orthorhombic SiSe₂ ((001) plane strained biaxially by +1.5%) was studied in r2SCAN+rVV10, where its harmonic average of the effective mass of holes over crystal directions equals 1.378 m_0, its energy relative to the unstrained structure equals 0.603 meV per atom and its average in-plane stress (tensile positive) equals 0.339 GPa.